{"formula": "Li₂NaNbSe₄", "sg": "I4̄2m", "xc": "GGA-PBEsol", "remark": "doubtful", "εs": 12.4}
{"formula": "Sr₃STe₂", "sg": "C2/m", "xc": "r²SCAN", "εs": 11.0}
{"formula": "TlInCl3", "sg": "R3", "xc": "GGA-PBEsol", "εs": 14.0}
{"formula": "AgBO₂", "sg": "Cc", "xc": "GGA-PBEsol", "εs": 5.7}
{"formula": "InVO4", "sg": "Cmcm", "xc": "GGA-PBEsol", "εs": 9.2}
{"formula": "K3Ag3P2", "sg": "R-3m", "xc": "r2SCAN+D4", "εs": 11.9}
{"formula": "SrLaAgSSe₂", "sg": "Cmcm", "xc": "GGA-PBEsol", "εs": 16.3}
{"formula": "K2HgSnSe4", "sg": "I-42m", "xc": "r²SCAN", "εs": 10.8}
{"formula": "CdB₂GeO₆", "sg": "R3̄", "case": "with the lattice vectors of MgB₂GeO₆", "xc": "GGA-PBEsol", "εs": 9.1}
{"formula": "Mg3ZnSe3Te", "sg": "Cm", "xc": "GGA-PBEsol", "εs": 8.5}
{"formula": "Cs₃TaSe₂Po₂", "sg": "Fmm2", "xc": "GGA-PBEsol", "εs": 8.0}
{"formula": "CsHO", "sg": "Cmc2₁", "case": "(001) plane strained biaxially by +3%", "xc": "GGA-PBEsol", "εs": 14.2}
{"formula": "MgZn₂S₂Se", "sg": "I4̄m2", "xc": "GGA-PBEsol", "εs": 8.6}
{"formula": "MgZnSi2P4", "sg": "I-4", "xc": "GGA-PBEsol", "remark": "doubtful", "εs": 12.0}
{"formula": "MgCuAgHfTe₄", "sg": "I4̄", "xc": "r2SCAN+D3(BJ)", "εs": 10.3}
{"formula": "CsNaZnS2", "sg": "C2/c", "xc": "GGA-PBEsol", "εs": 10.4}